Simulation summary

[rev-vdW-DF2 on r2SCAN+rVV10 geometries] Si40O40N18C10H14 model of amorphous SiOCN with 11 at.% hydrogen, reaction Si-C + CH3OH → Si-OCH3 + H-C of one molecule with one Si-C bond, for one 1.91 Å bond picked to give a low-energy transition state, where C bonded to 4 Si (at 106°, 107° and 122° to the bond) is displaced from Si bonded to 1 O and 3 C (remark: not checked against measurements; the glass is a bond-switching model): energy of the pre-reaction complex relative to the gas-phase molecule and the bare glass = -0.54 eV